compound	symmetry	method	longest distance from Ge to its first shell of neighbours [Å]
orthorhombic Si₂GeSn	#25	PBEsol	2.594